Computed values

At the RPBE level, a three-Ga-backed N dangling-bond trap near Si$_{3}$N$_{4}$ on polar-face GaN (0.8 Å into the GaN from interface 2, the N face, (000-1), of GaN against Si3N4, total charge 0, reaction: N• + H2 → N-H + H) (remark: one path at one site in one model; the released atom ends up bonded, not free; no saddle lies above both ends; not checked against measurements) shows a transition-state energy, E$_{TS}$, with the bare neutral dangling bond and H$_{2}$ in the gas phase as the energy zero of 0.78 eV.